Calculated properties

We ran SevenNet-l3i5 (machine-learned potential) on hexagonal Pd2Ge [P-62m] (+3% biaxial strain in the (0001) plane, other dimensions held) and found that its strain energy is 25.91 meV atom⁻¹ and its avg. in-plane stress (+ = tension) is 8.312 GPa.
When TlScF6 [R-3] (+1.2% [0001] uniaxial strain) is calculated with DFT (r2SCAN), the strain energy is 0.217 meV atom⁻¹ and the uniaxial stress σ (positive in tension) is 0.419 GPa.
We ran DFT (r2SCAN) on delafossite LaCuO2 [R-3m] (-2.4% biaxial strain in the (0001) plane) and found that its strain energy is 11.49 meV atom⁻¹ and its avg. in-plane stress (+ = tension) is -4.337 GPa.
We ran DFT-PBEsol on CuPt-ordered GaAlAs2 ((0001)-plane biaxial strain: +1.5%) and found that its strain energy is 4.666 meV atom⁻¹ and its avg. in-plane stress (+ = tension) is 2.263 GPa.